Calculated properties

| Crystal | Space group | Case | Theory | Result |
|---|---|---|---|---|
| Cs4 F1 P1 | #31 | biaxially strained by +1.5% in the (001) plane | PBEsol | density of states within about 0.4 eV of the Fermi level 0.311 states/eV per atom; energy relative to the unstrained cell 1.582 meV/atom; mean in-plane stress, positive in tension 0.433 GPa |
| Al1 B1 Ga1 N3 | #156 | at 1.5 GPa | PET-MAD-S 1.6 (machine-learned potential) | volume 9.2 Å³ per atom |